DFT results

| crystal | theory | remark | EWF [eV] |
|---|---|---|---|
| a-HfO₂–largely disordered Ti₃Ca interface | r²SCAN | a learned potential made the glass; this method failed its lab check | 3.389 |
| a-Al₂O₃–largely disordered HfSr interface, with 2 O/nm² at the interface | r²SCAN | a learned potential made the glass; this method failed its lab check | 3.145 |